Simulation summary

We ran r2SCAN+U on O1-NiO2 [No. 164] (no spin) and found that its crystal density is 4.89 g/cc.
When SiTeS [No. 14] is calculated with r2SCAN+rVV10, the crystal density is 3.68 g/cc, the decomposition energy (negative if stable) is 17 meV/atom and the cohesive energy is 3.87 eV/atom.
When Sr16Sc31SbO64 [No. 8] is calculated with DFT (r2SCAN), the crystal density is 4.61 g/cc, the decomposition energy (negative if stable) is 48 meV/atom and the cohesive energy is 6.57 eV/atom.
When Pr7MoNi8Bi8 [F-43m] is calculated with hybrid DFT (HSE06), the crystal density is 9.44 g/cc and the decomposition energy (negative if stable) is 107 meV/atom.
When CoTaTe3 [No. 11] is calculated with DFT (r2SCAN), the crystal density is 7.56 g/cc, the decomposition energy (negative if stable) is 30 meV/atom, the cohesive energy is 4.21 eV/atom and the total density of states (TDOS) at EF is 0.29 per eV per atom.
We ran DFT (r2SCAN) on SrCu2O4 [P4/mnc] and found that its crystal density is 4.73 g/cc, its decomposition energy (negative if stable) is 88 meV/atom and its cohesive energy is 4.37 eV/atom.
We ran r2SCAN+rVV10 on CaBi3O6 [No. 15] and found that its crystal density is 7.81 g/cc, its decomposition energy (negative if stable) is 69 meV/atom and its cohesive energy is 4.34 eV/atom.
We ran DFT (r2SCAN) on La2YAs2 [No. 166] and found that its crystal density is 5.53 g/cc, its decomposition energy (negative if stable) is 65 meV/atom, its cohesive energy is 4.95 eV/atom and its total density of states (TDOS) at EF is 0.28 per eV per atom.